Simulation summary

When a neutral strontium vacancy (12-fold site) in Ruddlesden-Popper Sr$_{3}$Mn$_{2}$O$_{7}$ (periodic cell with 48 atoms) is calculated with DFT (r2SCAN) (remark: not the ground state), the average outward displacement of the defect's nearest neighbors is 0.059 Å and the maximum change in position of a host atom is 0.067 Å.